AlN (aluminum nitride), vacancy-Ga pair (V_Al–Ga_Al), charge -1, spin 1, about C1 symmetry, nucleus: N with 3 Al at 1.80 to 1.82 Å, 3.45 Å from the atom with the most spin; r2SCAN on HSE06 geometries (remark: in a test radical the isotropic part was over 25% off the all-electron value); ¹⁴N isotropic hyperfine coupling constant: 5.03 MHz; dipolar hyperfine coupling T of ¹⁴N (A∥ = A_iso + 2T): 3.07 MHz